Crystal & Case & Functional & Remark & Energy relative to its polar form at 2 V/nm [meV per 10-atom cell] \\
\hline
CuInP2S6-type monolayer of CuInP2S6 at the transition state of uniform reversal with its dipole opposite to the polar form's & the polar form is taken with its dipole pointing up, in an applied vertical field D/ε0, positive upward, atoms held fixed & r²SCAN+rVV10 & not checked against measurements & 265.89 \\
CuInP2S6-type monolayer of CuInP2Se6 at the transition state of uniform reversal with its dipole opposite to the polar form's & the polar form is taken with its dipole pointing up, in an applied vertical field D/ε0, positive upward, atoms held fixed & DFT (LDA) & not checked against measurements & 69.89 \\